r2SCAN+SOC gives p-type transport in Sn<sub>2</sub>S<sub>3</sub> (P2<sub>1</sub>/m, No. 11) (remark: The undoped crystal's own electrons and holes change the coefficient by 10 μV/K or more up to 10¹⁸ per cm³ at 600 K and up to 10¹⁹ at 900 K, and the second set's often at heavier doping and lower temperature too. Those values, of which some even have their sign reversed, hang on the gap, and on giving electrons and holes the same relaxation time. r2SCAN usually makes a gap too narrow. HSE06 gives these bands a gap of 0.95 eV) an absolute Seebeck coefficient S(T = 300 K) at doping level N = 1e+18 cm⁻³ of 443 uV/K, an absolute Seebeck coefficient S(T = 300 K) at doping level N = 1e+19 cm⁻³ of 252 uV/K, an absolute Seebeck coefficient S(T = 300 K) at doping level N = 1e+20 cm⁻³ of 102 uV/K and an absolute Seebeck coefficient S(T = 300 K) at doping level N = 1e+21 cm⁻³ of 30 uV/K.